Computed values

Crystal, System, Method, Hirshfeld spin population on the t-BuNH ligand
gaseous SbCl2(NHtBu)⁻, "doublet, anion of: (tert-butylamido)dichloroantimony", ωB97X-D3(BJ), 0.14